Computed values

r2SCAN+rVV10 gives the reaction Ru(tmm)(CO)3 → Ru(tmm)(CO)2* + CO (Ru(tmm)(CO)3 = tricarbonyl(trimethylenemethane)ruthenium) at a full inhibitor layer of HCOOH (bound by HCOOH + OH* → CHO2* + H2O; 1.4 per nm²) on methylated amorphous SiO2 with 2.8 Si-CH3/nm² and 1.4 OH/nm² (model of SiOCH) (1.45 nm² supercell) (remark: not checked against measurements; an unconfirmed saddle; one patch of a glass that a learned potential made; the slab may have a lower form) a transition-state energy referenced to the reactants at infinite separation of 1.26 eV, an activation barrier relative to the adsorbed state of 1.78 eV and a shift of the transition-state energy by the inhibitor, inhibited less uninhibited surface, each at its best site of 0.06 eV. RPBE-D3//r2SCAN+rVV10 gives NH2 on the fully Si–Cl terminated Si(111) surface (coverage 0.87 per nm², reacted: its N on 2 Si, inserted into a surface bond, and in the surface 1 Si-Si bond opened) (remark: not checked against measurements; electrons probably enter the slab's conduction band, so it's sensitive to the cell and method; other products may be lower) an adsorption energy with surface reaction, referenced to the gas-phase molecule (exothermic negative) of -1.09 eV. ωB97M-V//ωB97X-D3(BJ) gives the gas-phase dissociative electron attachment e⁻ + CH2=C=O → CHCO⁻ + H (parent molecule: ketene) (remark: not checked against measurements) a thermodynamic threshold energy at 0 K of 2.29 eV. DFT-r2SCAN predicts that an O vacancy near the interface of amorphous HfO2 on amorphous InGaZn4O7 (5.4 Å into the amorphous HfO2 from interface 1, total charge 0, reaction: the O vacancy + H2 → 2 H on its cations) (remark: one path at one site in one model; only H's modes are counted, with one too many at the saddle; not checked against measurements) has a ZPE correction to the forward barrier (H) of -0.094 eV, a ΔZPE of the forward barrier for D of -0.067 eV, a ZPE correction to the reverse activation energy (H) of -0.078 eV, a ZPE correction to the reverse activation energy (D) of -0.055 eV, a change in reaction energy due to zero-point energy, for hydrogen of -0.016 eV and a reaction ZPE change, products minus reactants, with D of -0.011 eV. transition-state theory on RPBE gives an isolated Ru adatom on Co(0001) whose top layer contains Zr at a fraction of 1/4 (remark: not checked against measurements; the added element's arrangement is assumed) a single-path hopping rate in the most favourable direction at 25 °C of 0.077 s⁻¹, a single-path hopping rate in the most favourable direction at 100 °C of 47 s⁻¹, a single-path hopping rate in the most favourable direction at 250 °C of 71000 s⁻¹ and a single-path hopping rate in the most favourable direction at 400 °C of 4.1e+06 s⁻¹. harmonic transition-state theory on RPBE//rev-vdW-DF2 predicts that CH3CH(CH)NCH(ads) → CH3CHCH(ads) + HCN(ads) on mixed-terminated (Al/Co) CoAl(110) has a log10(k1/s⁻¹), forward step, T = 200 °C of 8.3, a log10(k1/s⁻¹), forward step, T = 300 °C of 9.3, a log10(k1/s⁻¹), forward step, T = 400 °C of 9.9 and a log10 of the reverse reaction rate per site in s⁻¹ at unit coverages and 300 °C of 0.6. r2SCAN+rVV10 gives wurtzite GaN co-doped with Ca (4.17% of cation sites) and Nb (2.08% of cation sites) (stress-free, Ga45Ca2NbN48 SQS supercell, one configuration) (remark: not checked against measurements) a k_t² of 2.1 %. r2SCAN+rVV10 gives H* on a-InGaZnO4, OH density 6.9 nm⁻² (surface coverage 0.86 /nm²) (remark: a self-trapped state could be lower; the gap nearly closes, so it's sensitive to the cell and method; one small patch, and a learned potential made the glass; the surface is metastable, as it has a lower form; a bond of the surface opens) a nonlocal dispersion contribution to the adsorption energy of -0.09 eV, a ΔZPE_ads of 0.31 eV and a highest harmonic wavenumber of the adsorbate of 3696 1/cm. a collision-limit estimate on CCSD(T)//PBE0-D3(BJ) gives the gas-phase reaction AlMe2(dmae) → AlMe2 + dmae (dmae: 2-dimethylaminoethoxo) (remark: not checked against measurements) a maximum possible log10 k∞ at 200 °C, k∞ in s⁻¹ of -44.2, a maximum possible log10 k∞ at 300 °C, k∞ in s⁻¹ of -32.9 and a maximum possible log10 k∞ at 400 °C, k∞ in s⁻¹ of -25.0. optB88-vdW//rev-vdW-DF2 gives SiCl4* → SiCl3* + Cl* on the Si-terminated TaSi2(10-12) surface (remark: the same calculation in rev-vdW-DF2 missed its lab check) a forward activation barrier from the adsorbed reactant of 0.54 eV and a transition-state energy relative to the gas-phase reactant of 0.02 eV. r2SCAN+rVV10 gives single In atom on suspended single-layer 1H-WSe2 with one V_Se in the top face (remark: this method missed its lab check) a binding energy at the global-minimum site with respect to the free atom, positive if bound of 2.31 eV, a transition-state energy relative to the isolated atom, for passage through the sheet of 3.76 eV, an energy relative to bulk In at its deepest site of 0.34 eV, a relative energy of the pass-through transition state (zero: In atom in its bulk) of 6.40 eV, an energy at the most stable site relative to an adatom on the pristine sheet of -1.48 eV and a transition-state energy for passing through the sheet, relative to an adatom on the pristine sheet of 4.58 eV. scalar-relativistic Hartree-Fock gives an isolated neutral Ca–Cu atom pair (lowest electronic state found, relative to the separated-atom limit) (remark: not checked against measurements) an interaction energy ΔE_int at 0.2 Å of 10794.5 eV, an interaction energy ΔE_int at 0.25 Å of 6608.4 eV, an interaction energy ΔE_int at 0.3 Å of 4240.9 eV, an interaction energy ΔE_int at 0.35 Å of 2862.6 eV, an interaction energy ΔE_int at 0.4 Å of 2026.8 eV and an interaction energy ΔE_int at 0.45 Å of 1483.9 eV. transition-state theory on r2SCAN+rVV10 gives WF6 adsorbed on a full inhibitor layer of acetylacetone (enol) (bound by Hacac + NH2* → C5H7O2* + NH3; 3.4 per nm²) on amorphous Si3N4 with 4.3 NH2 and 4.3 NH per nm² (1.16 nm² cell, gas at 10 Pa) (remark: not checked against measurements; one patch of a glass that a learned potential made; the slab has a lower form; with estimated vibrations) a log10 of the fractional coverage of physisorbed or chemisorbed intact molecules in equilibrium with the gas at 400 °C, not counting reactions of -10.0. r2SCAN+rVV10 with PBEsol's Born charges and ε∞ predicts that perovskite-structured CaTiO3 ((111) film clamped to the lattice of SrRuO3, space group Pc, pseudocubic axes a ≤ b ≤ c, single domain at 0 K and fixed strain) (remark: this method missed its lab check; the cell is polar, so this may be a frozen ferroelectric's response; r2SCAN+rVV10 overestimates undoped CaTiO3's permittivity) has a lowest principal static dielectric constant of 71.1, a middle eigenvalue of the static dielectric tensor of 177 and a largest principal component of the total (electronic + ionic) static dielectric tensor of 252. DFT-r2SCAN gives an O atom (bonded to 2 In and 1 Ga; 2.25 Å from the defect) at an O vacancy (charge 0; the missing O was bonded to 2 In, 1 Ga and 1 Zn; nearest metals Ga at 1.6 Å, In at 1.7 Å, Zn at 2.1 Å, In at 2.5 Å and In at 3.5 Å) in amorphous 2:3:1 indium-gallium-zinc oxide (remark: such values missed their lab check; a learned potential made the glass) an oxygen-17 quadrupolar coupling C_Q of 5.26 MHz and an asymmetry parameter η of the electric field gradient tensor of 0.47. B3LYP-D4/C-PCM predicts that the second transition state of Si-Ge bond rupture in the wet etching of SiGe by aqueous HF2⁻ (cluster model Si(GeH3)F2-GeH3) (3 further explicit waters, etchant at 1 mol/L, associative path; at this point: Si-F forms and H transfer) has a Si–Ge_LG distance (LG: leaving group) of 2.415 angstrom, an imaginary frequency magnitude of 164 1/cm, a Si-F distance (forming bond) of 2.272 angstrom and an angle between the forming bond and the leaving-group bond of 80 degrees. LC-ωPBE-D3(BJ)/SMD//B3LYP-D4 with no outer waters predicts that the aqueous conversion of [La(OH)3(H2O)4] (roughly pentagonal bipyramidal, singlet) to [La(OH)3(H2O)] (tetrahedral, singlet) (water gained or lost referenced to the liquid) (remark: not checked against measurements) has a standard ΔG at 25 °C of -30.4 kJ mol⁻¹. B2GP-PLYP-D3(BJ)//ωB97X-D3(BJ) gives the gas-phase dissociative electron attachment e⁻ + CH2FCH=CH2 → C2H3 + CH2F⁻ (parent molecule: 3-fluoropropene) (remark: not checked against measurements) a thermodynamic threshold energy at 0 K of 4.17 eV. DD-PBE0 on HSE06 geometries gives a Fe-for-Sn substitution in tetragonal rutile tin(IV) oxide (charge +1, spin 3/2, about D2h symmetry, nucleus: O with 1 Fe at 1.93 Å and 2 Sn at 2.12 Å, 1.93 Å from the atom with the most spin, mean of 2 alike) (remark: the ground state is unsure) a ¹⁷O A_iso of -5.44 MHz, an anisotropic part b of the ¹⁷O hyperfine interaction (A∥ = a_iso + 2b) of 5.89 MHz and a spin density integrated over the atom's Voronoi cell of -0.040 electrons. BEEF-vdW on rescaled rev-vdW-DF2 geometries gives inward diffusion of H at the Cu(111) surface (2.0 H atoms/nm², from its most stable site up to 2.15 Å deep to that 2.15 to 4.3 Å deep) an overall barrier height excluding zero-point energy of 0.30 eV. HSE06 on r2SCAN geometries gives a Zn atom (bonded to 4 O; to 5 O without the defect; 3.01 Å from the defect) at interstitial H (charge -1; as H on metal; nearest metals Zn at 1.7 Å, Zn at 1.7 Å, In at 2.6 Å, Zn at 2.8 Å and Zn at 3.0 Å) in amorphous indium zinc oxide with an atomic In:Zn ratio of 1:3 (remark: such values missed their lab check; a learned potential made the glass; usually not the lowest form at this charge; includes a lasting rearrangement of the glass) a ⁶⁷Zn quadrupole coupling C_Q (eQV_zz/h) of 30.7 MHz. r2SCAN+rVV10 gives Mo adatom (single) on Mo(110), top layer Mo_3Ti in composition (remark: the added element's arrangement is assumed) a d(ad–Mo), shortest, most stable site of 2.41 angstrom, a vertical adatom height in the most favourable adsorption site, referenced to the clean surface's outermost atom of 1.72 angstrom, a Bader charge at the most stable site of -0.22 e and an absolute value of the Hirshfeld-projected spin moment on the adatom, most stable site of 0.00 Bohr magnetons. optB88-vdW//rev-vdW-DF2 predicts that the reaction (Cp)* + O* → cyclo[CCHCHCHCH]* + OH* on Ru(0001) (remark: not checked against measurements) has a surface reaction energy ΔE, each adsorbate in its own cell of 1.09 eV. rev-vdW-DF2 predicts that CH3CH2CH2CH3(ads) → CH3CH2CH2CH2(ads) + H(ads) on IrAl(110) with mixed Al/Ir termination (remark: not checked against measurements) has a surface reaction energy ΔE, each adsorbate in its own cell of -0.12 eV.